Mn diffusion in bulk fcc Ir
functional: DFT (PBEsol)
remark: the same calculation in r2SCAN missed its lab check
relative energy of substitutional Mn, referenced to the most stable Mn state there: 0.00 eV
E(Mn_Ir + V_Ir pair) − E(most stable Mn state there): 1.90 eV

Mn grain-boundary diffusion in the (10-12)[1-210] symmetric tilt GB of HCP Ru
functional: RPBE
remark: the same calculation in r2SCAN missed its lab check
relative energy of substitutional Mn, referenced to the most stable Mn state there: 0.00 eV
E(Mn_Ru + V_Ru pair) − E(most stable Mn state there): 1.44 eV
E(Mn interstitial or interstitialcy) − E(most stable Mn state there): 2.85 eV

Mn diffusion along the Σ9 (114)[1-10] symmetric tilt grain boundary in fcc Cu
functional: RPBE
remark: the same calculation in r2SCAN missed its lab check
relative energy of substitutional Mn, referenced to the most stable Mn state there: 0.00 eV
E(Mn_Cu + V_Cu pair) − E(most stable Mn state there): 0.74 eV
E(Mn interstitial or interstitialcy) − E(most stable Mn state there): 1.55 eV